Simulation summary

r²SCAN predicts that mercury(II) selenide (HgSe) (P4_2/mnm, no. 136) has a length of lattice vector a of 7.544 Å, a lattice constant c of 4.377 Å, a ρ of 7.454 g/cm3, a mean nearest-neighbor separation of 2.635 Å and an average distance d_avg from Hg to the 4 nearest atoms of 2.685 Å. In the lab, HgSe (tiemannite, F-43m) shows a density of 8.266 g/cm³.
r2SCAN+D3(BJ) predicts that 3R-niobium(IV) sulfide (applied [11-20]–[0001] shear of +4.5%) has a lowest optical phonon frequency at Γ (imaginary shown as negative) of 216.9 1/cm.